Formula; Space group; System; Method; Mean outward shift of the defect site's first shell of neighbours [Å]; Largest shift of a host atom [Å]
K2CO3; P21/c; neutral C vacancy, 24-atom cell; DFT-r2SCAN; -0.393; 1.232